Calculated properties

[HISS] rhombohedral LaHCl₂ in R3m, neutral chlorine vacancy defect (site 1 of 2), 28-atom supercell: theoretical widest gap near the Fermi level = 4.088 eV, theoretical gap between filled and empty levels = 1.456 eV, net spin moment of the cell = 1 μB, largest spin moment on one atom = 0.051 μB
[rev-vdW-DF2] rock-salt ThC in Fm-3m, (001) surface, 5.3 Å film (remark: doubtful: it includes the strain energy of another functional's geometry): surface energy = 1.01 J/m2
[PBEsol] triclinic Ta₂Nb₂As₇P in P1: volume = 17.4 Å³/atom
[HSE06] cubic LaRh₃In₄ in Im3̄m: density of states within about 0.4 eV of the Fermi level = 0.792 states/eV per atom
[HSE06] monoclinic Hf₂Ni₂Zn₃ in C2/m, (100) surface, film thickness 12.3 Å: work function = 3.73 eV
[r²SCAN+D3(BJ)] In3Ga21Te10Br2S12 in P3, far pair (remark: doubtful: it includes the strain energy of another functional's geometry): interaction energy of the pair (negative for attraction) = 0.110 eV
[r2SCAN] monoclinic NbW₃CN₃ in Cm, substitutional bismuth impurity at the tungsten site (next to 1 C and 5 N), site fraction 1/9: substitution energy = 5.10 eV
[PBEsol] SnSi2Ge3 in Pm, neutral O interstitial, 24-atom cell: largest shift of a host atom = 0.485 Å
[r²SCAN+D3(BJ)] orthorhombic WSTe in Pmma, 2D sheet, 3 monolayers: theoretical smallest direct gap = 1.218 eV
[r2SCAN] BaPdAg2In4 in R-3m: formation energy = -0.36 eV/atom
[PBEsol] tetragonal Hf₂CrIn in P4/mmm, substitutional cadmium impurity at the indium site, site fraction 1/8: density of states within about 0.4 eV of the Fermi level = 0.779 states/eV per atom
[HISS] tetragonal ScTiNi₂ in P4/mmm, substitutional platinum impurity at the nickel site, Pt doping level: 6.25%: density of states within about 0.4 eV of the Fermi level = 0.502 states/eV per atom